gaseous MgBr, name: magnesium monobromide | binary-encounter-Bethe (BEB) theory on G0W0 levels//ωB97X-D3(BJ) (remark: not checked against measurements) | position of the maximum in the electron ionisation cross-section: 48 eV
gaseous Ga(EtCp)Me, name: (ethylcyclopentadienyl)(methyl)gallium | binary-encounter-Bethe (BEB) theory on G0W0 levels//ωB97X-D3(BJ) (remark: not checked against measurements) | position of the maximum in the electron ionisation cross-section: 70 eV
gaseous GeMe2(tBu), name: (tert-butyl)dimethylgermanium | binary-encounter-Bethe (BEB) theory on G0W0 levels//ωB97X-D3(BJ) (remark: not checked against measurements) | position of the maximum in the electron ionisation cross-section: 68 eV
gaseous GeOCl, name: chlorooxogermanium | binary-encounter-Bethe (BEB) theory on G0W0 levels//ωB97X-D3(BJ) (remark: not checked against measurements) | position of the maximum in the electron ionisation cross-section: 72 eV
gaseous InMe2(NEtMe), name: (ethylmethylamido)dimethylindium | binary-encounter-Bethe (BEB) theory on G0W0 levels//ωB97X-D3(BJ) (remark: not checked against measurements) | position of the maximum in the electron ionisation cross-section: 72 eV
gaseous SiHClBrI, name: bromochloroiodosilane | binary-encounter-Bethe (BEB) theory on G0W0 levels//ωB97X-D3(BJ) (remark: not checked against measurements) | position of the maximum in the electron ionisation cross-section: 60 eV
gaseous Ga(EtCp), name: (ethylcyclopentadienyl)gallium | binary-encounter-Bethe (BEB) theory on G0W0 levels//ωB97X-D3(BJ) (remark: not checked against measurements) | position of the maximum in the electron ionisation cross-section: 70 eV
gaseous InCl2(hfac), name: dichloro(hexafluoroacetylacetonato)indium | binary-encounter-Bethe (BEB) theory on G0W0 levels//ωB97X-D3(BJ) (remark: not checked against measurements) | position of the maximum in the electron ionisation cross-section: 97 eV
gaseous GeH2(OMe2), name: (dimethyl ether)dihydridogermanium | binary-encounter-Bethe (BEB) theory on G0W0 levels//ωB97X-D3(BJ) (remark: not checked against measurements) | position of the maximum in the electron ionisation cross-section: 66 eV
gaseous InH2Cl, name: chlorodihydridoindium | binary-encounter-Bethe (BEB) theory on G0W0 levels//ωB97X-D3(BJ) (remark: not checked against measurements) | position of the maximum in the electron ionisation cross-section: 70 eV
gaseous Te(tBu)Cl, name: (tert-butyl)chlorotellurium | binary-encounter-Bethe (BEB) theory on Hartree-Fock orbitals with an ωB97M-V threshold (remark: not checked against measurements) | position of the maximum in the electron ionisation cross-section: 68 eV
gaseous Cd(OH)2, name: dihydroxocadmium | binary-encounter-Bethe (BEB) theory on G0W0 levels//ωB97X-D3(BJ) (remark: not checked against measurements) | position of the maximum in the electron ionisation cross-section: 94 eV